First-principles data

Calculations on the band of the C-C stretch of CH bonded to two C and Ru (mixed with the C-C stretch of CH2 bonded to two C; bend of CH bonded to two C and Ru; the higher in wavenumber of 2 such; 2 modes per cell) at the reacting site after the step Ru(EtCp)2 → C14H17Ru* + H* (Ru(EtCp)2 dissociates at a C-H bond of an ethyl's CH3) on bare Ir(111) (1.0 nm² cell) with rev-vdW-DF2 (remark: not checked against measurements; the product may have lower forms) yield an IIR per cell (E ⊥ surface) of 3.1 km/mol.

Calculations on the formation of Ru(SiF₃)F₄ from RuF₅ and SiF₂ via gas-phase insertion with ωB97X-D3(BJ) (remark: a species has a lower, rearranged form) yield a net atomic charge of Ru in the product from Hirshfeld population analysis of 0.78 e and a net atomic charge of Si in the product from Hirshfeld population analysis of 0.57 e.

Calculations on an In atom (bonded to 5 O; 3.26 Å from the defect) at an O vacancy holding one H (charge +1; as H on metal; the missing O was bonded to 1 In and 3 Zn; nearest metals Zn at 1.7 Å, In at 1.9 Å, Zn at 2.2 Å, Zn at 2.7 Å and In at 3.3 Å) in amorphous oxide of In and Zn in the atomic ratio 1:2 with HSE06 on r2SCAN geometries (remark: such values missed their lab check, which had only other elements; a learned potential made the glass) yield a ¹¹⁵In quadrupolar coupling constant C_Q of 297 MHz.

Calculations on an ordered monolayer of the alkyne C10H18 (Si-H* + R-C≡CH → Si-CH=CHR*, R = octyl) on H-capped Si(110) (every first-layer Si bearing a single H) with r2SCAN+rVV10 on rev-vdW-DF2 geometries (remark: this kind of calculation missed its lab check) yield a packing density with the lower energy per molecule (3.19 vs. 4.79) of 3.19 molecules/nm².